DFT results

Q: What does DFT (PBEsol) give for Cs2K2NiO4 in Cm?
A: The formation energy per atom is -1.11 eV per atom.

Q: What does r2SCAN meta-GGA give for LaPdNiGe2 in P4/nmm?
A: The formation energy per atom is -0.83 eV per atom.

Q: What does PET-OMat-S (machine-learned potential) give for InGaSe3 in Cc?
A: The formation energy per atom is -0.55 eV per atom.

Q: What does DFT-LDA give for a sheet of Cu2SnCl6 in R3 (1 layer) (remark: doubtful: it includes the strain energy of another functional's geometry)?
A: The formation energy per atom is -0.82 eV per atom.